DFT results

product state of O-H* + Ru(dmpd)2 → O-Ru(dmpd)* + Hdmpd on amorphous HfO2 with 6.7 OH per nm², reaction Ru(dmpd)* + H2 → RuH* + Hdmpd, lateral cell area: 1.19 nm²; r²SCAN+rVV10 (remark: not checked against measurements; a structure isn't fully relaxed; one patch of a glass that a learned potential made; the precursor's own reaction is doubtful; the reference surface relaxed to a lower form); ΔEr for non-interacting reactants going to non-interacting products 3.37 eV; reaction energy for desorption of the gaseous product 3.59 eV
clean TiN(100), tricarbonyl(cycloheptatriene)molybdenum adsorbed on a full inhibitor layer of pyridine (bound by pyridine → C5H4N* + ½ H2; 4.5 per nm²), less one molecule per cell,, lateral cell area: 1.78 nm²; optB88-vdW//r²SCAN+rVV10 (remark: not checked against measurements; its electronic state is in doubt); molecular ΔE_ads (negative for binding) -0.75 eV